Formula & Symmetry & Theory & Result \\
\hline
Sr2TeSe & R-3m & r2SCAN+rVV10 & Sr root mean square displacement (1D RMSD) at 0 K 0.044 angstrom; Te root mean square displacement (1D RMSD) at 0 K 0.040 angstrom; Se root mean square displacement (1D RMSD) at 0 K 0.045 angstrom \\
KPaAs$_2$ & R$\bar{3}$m & r2SCAN+rVV10 & K root mean square displacement (1D RMSD) at 0 K 0.062 angstrom; Pa root mean square displacement (1D RMSD) at 0 K 0.030 angstrom; As root mean square displacement (1D RMSD) at 0 K 0.043 angstrom \\
IrPSe & Pca2$_1$ & r2SCAN meta-GGA & Ir root mean square displacement (1D RMSD) at 0 K 0.025 angstrom; P root mean square displacement (1D RMSD) at 0 K 0.040 angstrom; Se root mean square displacement (1D RMSD) at 0 K 0.033 angstrom \\
ZrRuIrGa & F$\bar{4}$3m & r2SCAN meta-GGA & Zr root mean square displacement (1D RMSD) at 0 K 0.032 angstrom; Ru root mean square displacement (1D RMSD) at 0 K 0.032 angstrom; Ir root mean square displacement (1D RMSD) at 0 K 0.028 angstrom; Ga root mean square displacement (1D RMSD) at 0 K 0.039 angstrom \\
Zr$_5$Ge$_3$ & P6$_3$/mcm & r2SCAN meta-GGA & Zr root mean square displacement (1D RMSD) at 0 K 0.035 angstrom; Ge root mean square displacement (1D RMSD) at 0 K 0.038 angstrom \\
CrTeSe4 & C2/m & r2SCAN+rVV10 & Cr root mean square displacement (1D RMSD) at 0 K 0.043 angstrom; Te root mean square displacement (1D RMSD) at 0 K 0.038 angstrom; Se root mean square displacement (1D RMSD) at 0 K 0.043 angstrom \\
Pd$_5$Se$_8$ & F$\bar{4}$3m & r2SCAN meta-GGA & Pd root mean square displacement (1D RMSD) at 0 K 0.037 angstrom; Se root mean square displacement (1D RMSD) at 0 K 0.042 angstrom \\
BaZnMnTe3 & Cmcm & r2SCAN+rVV10 & Ba root mean square displacement (1D RMSD) at 0 K 0.045 angstrom; Zn root mean square displacement (1D RMSD) at 0 K 0.050 angstrom; Mn root mean square displacement (1D RMSD) at 0 K 0.058 angstrom; Te root mean square displacement (1D RMSD) at 0 K 0.042 angstrom \\